First-principles data

DFT-HSE06 gives Nb-site vanadium in niobium digermanide in No. 153 (on 1 of 9 sublattice sites) a substitution energy E$_{sub}$ of 0.9 eV.

DFT-PBEsol gives a (001) slab of Ba$_{3}$Pd$_{3}$Cu in No. 12 (thickness t = 14.9 Å) a density of electronic states g(E) within roughly 0.2 eV on either side of the Fermi level of 0.344 states/eV per atom.

DFT-PBEsol gives a (0001) slab of Bi$_{3}$Se$_{3}$O in No. 176 (thickness t = 12.1 Å) a WF of 4.0 eV.

MACE-MPA-0 (machine-learned potential) gives Ta$_{6}$CrRu in No. 139 a C44 of 77.80 GPa, a Poisson's ratio from the Hill-averaged bulk and shear moduli of 0.357, a longitudinal wave velocity of the polycrystalline aggregate of 4.986 km/s, a transverse sound velocity v$_{t}$ of the polycrystalline aggregate of 2.350 km/s and an elastic Debye temperature θ$_{D}$ of 307.5 K.

DFT-HSE06 gives a (100) slab of Cu$_{2}$ZnO$_{3}$ in No. 59 (thickness t = 5.9 Å) a theoretical band gap E$_{g}$ of 0.0 eV.

DFT-HSE06 gives the (10-11) surface of AlB2-type TiB2 in P6/mmm (10.1 Å film) (remark: doubtful: it includes the strain energy of another functional's geometry) a specific surface energy of 3.4 J m⁻².

DFT-r2SCAN predicts that P-site C (C$_{P}$) (site 1 of 4) in ordered InP$_{0.5}$As$_{0.5}$ in No. 8 (on 1 of 8 sublattice sites) has a substitution energy E$_{sub}$ of 3.4 eV.

DFT-HSE06 gives neutral Ta on the Na site (Ta$_{Na}$) in NaSr$_{3}$TaO$_{6}$ in No. 167 (44-site supercell) a theoretical maximum gap around the Fermi energy of 3.177 eV, a theoretical energy of the lowest unoccupied state relative to the highest occupied state of 1.433 eV, a net spin magnetisation per cell of 2 μB and a maximum site-projected spin moment of 0.797 μB.

DFT-PBEsol predicts that Ni-site Fe (Fe$_{Ni}$) in HfNiSi$_{2}$ in No. 129 (on 1 of 8 sublattice sites) has a substitution energy E$_{sub}$ of 0.2 eV.

DFT-r2SCAN gives Al-site Au (Au$_{Al}$) in Mn$_{2}$CoAl in No. 216 (25% Au doping) (remark: doubtful: the run may have ended in a false, metastable or unconverged electronic or spin state) a net spin magnetisation per cell of 32.05 μB and a maximum site-projected spin moment of 3.618 μB.

PET-OMat-S (machine-learned potential) gives Ba$_{2}$Sr$_{6}$Au in No. 225 a volume per atom of 53 Å³ per atom.

r2SCAN+rVV10 gives Ni-site Mn (Mn$_{Ni}$) in SrNiCuZn in No. 160 (on 1 of 8 sublattice sites) a density of electronic states g(E) within roughly 0.4 eV on either side of the Fermi level of 0.483 states/eV per atom, a near-E$_{F}$ spin polarization of -2.66 %, a net spin magnetisation per cell of 4.062 μB and a maximum site-projected spin moment of 3.986 μB.

DFT-HSE06 gives Mg$_{2}$InBi in No. 59 (remark: doubtful) a density of electronic states g(E) within roughly 0.2 eV on either side of the Fermi level of 0.366 states/eV per atom.

r2SCAN+D3(BJ) predicts that neutral Te on the Se site (Te$_{Se}$) (site 7 of 7) in Ga$_{7}$AlTeSe$_{7}$ in No. 156 (48-atom simulation cell, with respect to the elemental phases) has a defect formation energy of 0.6 eV.

DFT-r2SCAN gives PbCdSn$_{3}$Te$_{5}$ in No. 8 a mass per unit volume of 6.812 g cm⁻³, an average nearest-neighbor distance of 3.084 Å, a cell length a of 14.16 Å, a unit cell dimension b of 6.371 Å, a c of 10.02 Å and a β angle of the conventional unit cell of 134.9 deg.

r2SCAN+D4 predicts that Ga-site Si (Si$_{Ga}$) (site 1 of 2) in ordered In$_{0.5}$Ga$_{0.5}$As in No. 146 (25% Si doping) has a theoretical energy of the lowest unoccupied state relative to the highest occupied state of 0.000 eV.

DFT (LDA) gives the (010) surface of MgCdSeTe in Cc (8.8 Å film) a theoretical lowest direct bandgap of 1.877 eV.

BEEF-vdW gives TaIr in Pmma a density of electronic states g(E) within roughly 0.4 eV on either side of the Fermi level of 0.779 states/eV per atom.

DFT-HSE06 gives a (100) slab of CaIn$_{2}$Ga$_{2}$ in No. 139 (thickness t = 9.1 Å) (remark: doubtful: it includes the strain energy of another functional's geometry) a specific surface energy of 0.5 J m⁻².

HISS predicts that the (100) surface of BaMgAu2Zn in I-4m2 (4.3 Å film) (remark: doubtful) has a WF of 2.8 eV.

vdW-DF3-opt1 gives Ba$_{2}$Ga$_{3}$Si in No. 69 a density of electronic states g(E) within roughly 0.4 eV on either side of the Fermi level of 0.516 states/eV per atom.

OFR2 predicts that neutral Nb on the Hf site (Nb$_{Hf}$) (site 5 of 5) in TiHf$_{5}$NbC$_{7}$ in No. 8 (42-site supercell) has a density of electronic states g(E) within roughly 0.4 eV on either side of the Fermi level of 0.203 states/eV per atom.

BEEF-vdW gives a neutral Cu vacancy (V$_{Cu}$) (site 2 of 5) in SrZrCu$_{10}$ in No. 47 (24-site supercell) a density of electronic states g(E) within roughly 0.4 eV on either side of the Fermi level of 0.542 states/eV per atom.

TASK gives RbAlS$_{2}$ in No. 15 an E$_{onset}$ (α = 10 μm⁻¹) of 6.663 eV, a reflectance at 589 nm of 7.665 %, a real part of the complex refractive index at 589 nm of 1.766, an extinction coefficient at 589 nm of 0.000, a real part of the complex refractive index at 193 nm of 2.298 and an extinction coefficient at 193 nm of 0.116.

DFT-PBEsol gives Au-site Cd (Cd$_{Au}$) (11-fold site) in Au$_{2}$Zn$_{3}$Sn$_{2}$ in No. 194 (on 1 of 12 sublattice sites) a density of electronic states g(E) within roughly 0.4 eV on either side of the Fermi level of 0.327 states/eV per atom.

DFT-PBEsol gives a (110) slab of Mg$_{5}$ZnO$_{6}$ in No. 115 (thickness t = 4.0 Å) a specific surface energy of 1.1 J m⁻².

optPBE-vdW predicts that the (100) surface of Zr4PtCu in I422 (13.3 Å film) (remark: doubtful: it includes the strain energy of another functional's geometry) has a specific surface energy of 1.8 J m⁻².

r2SCAN+SOC predicts that a (100) slab of Zr$_{2}$PdSi$_{2}$ in No. 71 (thickness t = 3.8 Å) has a density of electronic states g(E) within roughly 0.2 eV on either side of the Fermi level of 0.908 states/eV per atom.

GAM predicts that Co-site Pd (Pd$_{Co}$) (next to 8 Co) in Co$_{3}$Ga in No. 225 (on 1 of 24 sublattice sites) has a density of electronic states g(E) within roughly 0.4 eV on either side of the Fermi level of 1.196 states/eV per atom, a near-E$_{F}$ spin polarization of -70.46 %, a net spin magnetisation per cell of 35.56 μB and a maximum site-projected spin moment of 1.959 μB.

DFT-PBEsol gives a (010) slab of W$_{7}$Ag in No. 65 (thickness t = 6.6 Å) a density of electronic states g(E) within roughly 0.2 eV on either side of the Fermi level of 0.840 states/eV per atom.

PET-OMAD-S (machine-learned potential) gives a (10$\bar{1}$0) slab of TaAu$_{5}$ in No. 189 (thickness t = 12.8 Å) a specific surface energy of 1.5 J m⁻².

r2SCAN+rVV10 gives a sheet of WSnS4 in Cm (2 layers) a WF of 6.1 eV.